cubic AuFe₃N [Pm3̄m]; OFR2; mean density of states in a window of roughly ±0.4 eV centred on E_F 0.793 states/eV per atom; spin polarization P close to the Fermi level -65.22 %; largest local spin magnetic moment μ_spin 2.491 μ_B
tetragonal AlCu₂Ni [I4̄m2]; LDA; θ_D^el 435.8 K
monoclinic InTeS [P2₁/c], (110)-oriented surface, 8.4 Å film; r2SCAN; E_surf 0.31 J/m^2
monoclinic Sr₂N₂F [C2/c], (010)-oriented surface, 4.2 Å film; PBEsol; mean density of states in a window of roughly ±0.2 eV centred on E_F 0.827 states/eV per atom
triclinic Si₃GeS₈ [P1]; rVV10; bulk elastic modulus 20 GPa
Ru2Al3 [I4/mmm], Ga substituting for Ru, 1 in 18; r2SCAN; a-axis lattice constant 3.082 Å; unit-cell parameter c 14.33 Å; mean dopant–neighbour distance over the 14 closest atoms 2.825 Å; per-atom volume change ΔV/V_0 0.694 %
PtSeTe [P3m1]; r2SCAN; mean density of states in a window of roughly ±0.4 eV centred on E_F 0.340 states/eV per atom
triclinic CoPdAg₂F₆ [P1̄], (110)-oriented surface, 12.8 Å film; r2SCAN; E_surf 0.68 J/m^2
tetragonal Cu₅Ta [P4/mmm]; r2SCAN; ΔH_f 0.07 eV atom⁻¹
tetragonal ZrCo₂Si₂ [I4/mmm], Mg substitutional on Co, 1 in 10; HISS; mean density of states in a window of roughly ±0.4 eV centred on E_F 0.287 states/eV per atom
monoclinic Sn₂VTiS₈ [P2/m], two-dimensional crystal, 1 layer; r2SCAN (remark: doubtful: it includes the strain energy of another functional's geometry); ΔH_f -0.80 eV atom⁻¹
monoclinic NiZr₂Si₂ [C2/m], Ge substitutional on Si (4-fold site), 1 in 12; r2SCAN+rVV10; mean density of states in a window of roughly ±0.4 eV centred on E_F 0.508 states/eV per atom
tetragonal Mn₃TaTi₂ [P4/mmm]; PBEsol; bulk elastic modulus 216 GPa
Ba5AgZn4 [P4/mmm], (101) surface, 11.8 Å film; BEEF-vdW (remark: doubtful: it includes the strain energy of another functional's geometry); E_surf 0.59 J/m^2
rhombohedral Fe₂LaSi [R3m], (112̄0)-oriented surface, 3.9 Å film; mBEEF; net magnetization 1.22 μ_B/atom
B2 NiAl [Pm-3m], Mn substituting for Ni, 1 in 16; r2SCAN+rVV10; mean density of states in a window of roughly ±0.4 eV centred on E_F 0.481 states/eV per atom
tetragonal AlCd₂AgS₄ [I4̄2m], Hg substitutional on Al, 1 in 4; LDA (remark: doubtful: it includes the strain energy of another functional's geometry); substitution energy E_sub 3.29 eV
monoclinic Ir₃Ba₂O₈ [C2/m], (110)-oriented surface, 5.6 Å film; SG4 (remark: doubtful: it includes the strain energy of another functional's geometry); E_surf 0.70 J/m^2
orthorhombic AlW₂Ta [Immm]; HSE06 (remark: doubtful: it relaxed to a cell whose proportions differ from the given one's by over 8%); atomic volume 16.3 Å³/atom
tetragonal Mg₆SrGe₂ [P4/mmm], Si substitutional on Ge, 1 in 8; PET-OMat-S (machine-learned potential); substitution energy E_sub 0.34 eV
BaIr2PdGa4 [R-3m]; PBEsol (remark: doubtful); mean density of states in a window of roughly ±0.4 eV centred on E_F 0.370 states/eV per atom
cubic NaFr₂AsBr₆ [Fm3̄m], (110)-oriented surface, 15.6 Å film; HSE12; VBM depth below vacuum 6.85 eV
orthorhombic NiHfSc [Pnma], (001)-oriented surface, 11.4 Å film; r2SCAN+rVV10; mean density of states in a window of roughly ±0.2 eV centred on E_F 0.811 states/eV per atom
CdHg2Zn2Se5 [I-4m2]; Stillinger-Weber (force field); bulk elastic modulus 57 GPa